trigonal Mg2CdO3 (P-3m1) by DD-RSH-CAM with spin-orbit coupling → calculated DD-RSH-CAM E_g(min. direct) − E_g(fundamental) 0.19 eV
cubic CoGa4 (Im-3m) by DFT-r2SCAN → K_0 93 GPa
triclinic Ga3Rh(NO2)4(NO3)16 (P1) by r²SCAN+rVV10 → K_0 18 GPa
cubic Na3Pd20P6(111) surface (Fm-3m) by DFT-r2SCAN → surface energy 1.17 J m-2
triclinic KBa15Sn8Te24 (P1) by HSEsol → mean atomic volume 39.1 Å^3/atom
tetragonal ScHfSb (I4/mmm) by r²SCAN+rVV10 → formation energy per atom -0.76 eV per atom
monoclinic Ca2CoTeO6 (P21/c) by r²SCAN+U → mean atomic volume 11.8 Å^3/atom
orthorhombic ZrAs2 (Pnma) by DFT-r2SCAN → minimum anti-site pair energy 3.24 eV